Calculated properties

1. LiPoO2Br (P21/m): PET-MAD-S 1.6 (machine-learned potential) (remark: without LO-TO splitting) highest optical phonon frequency at Γ 753 cm^-1
2. hcp Y: r2SCAN-L DOS within ~0.4 eV of E_F 1.656 states/eV per atom
3. Ga2Sc2Zr(100) (P4/mbm), 11.4 Å thick film: PET-OMAD-S (machine-learned potential) surface energy σ 1.6 J/m2
4. Ge3Ti5 (P6_3/mcm): SOGGA DOS within ~0.4 eV of E_F 0.762 states/eV per atom
5. GeO4V (I4_1md): WC (remark: doubtful: it includes the strain energy of another functional's geometry) heat of formation -2.0 eV atom⁻¹
6. AlSb2Ti5(101) (I4/mcm), 9.2 Å thick film: HISS WF 3.8 eV
7. IrLaNi2(11-20) (R3m), 6.3 Å thick film: r2SCAN meta-GGA average nearest-neighbour interatomic distance 2.451 angstrom, height difference between the highest and lowest nuclei in the film 4.454 angstrom, smallest interatomic separation 2.375 angstrom
8. alpha-quartz GeO2 (P3121), Ni substituting for Ge, 1 in 9: r2SCAN meta-GGA net spin magnetisation per cell 4 Bohr magnetons, maximum site-projected spin moment 2.096 Bohr magnetons